Simulation summary

PET-OMat-S (machine-learned potential) predicts that Pt2CoAl2 (space group I4/mmm) has a C11 of 170.1 GPa, a C12 of 184.1 GPa, a C13 of 107.3 GPa, a C33 of 328.3 GPa and a C44 of 77.12 GPa.
MACE-MPA-0 (machine-learned potential) predicts that ordered GaP0.8As0.2 (space group R-3m) has a C44 of 55.50 GPa, a ν (Hill average) of 0.273, a longitudinal sound velocity v_l (polycrystalline) of 5.275 km s⁻¹, a S-wave velocity of the polycrystalline material of 2.947 km s⁻¹ and a θ_D^el of 378.1 K.
DFT-r2SCAN predicts that ZrMnO4 (space group P21/c) (under 1.5 GPa pressure) has a largest O–ligand distance in the first coordination shell of 2.123 Å and a relative volume change of -0.701 %.
DFT-PBEsol predicts that Pb2CdSnTe4 (space group P4/mmm) (P4mm order with 57% unlike pairs) has a total energy with respect to the P4mm configuration with 29% unlike-atom pairs of 5.420 meV atom⁻¹.
DFT-HSE06 predicts that YAuOS (space group Cmme) has a calculated density of 7.858 g/cc, a mean NN distance of 2.317 Å, a unit-cell edge length a of 5.575 Å, a b-axis lattice constant of 5.604 Å, a cell length c of 9.034 Å and a mean S-site bond distance (CN = 2) of 2.386 Å.
DFT-PBEsol predicts that Pd5P (space group Cmme) has an electronic density of states near the Fermi level (within about 0.4 eV) of 0.879 states/eV per atom.
DFT-PBEsol gives Co8Ge (space group I4/mmm) a unit-cell edge length a of 7.399 Å, a cell length c of 3.488 Å, a calculated density of 9.463 g/cc and a mean NN distance of 2.399 Å.
DFT-r2SCAN gives Be3MoN3 (space group Cmcm) a cell volume per atom of 10 Å³/atom.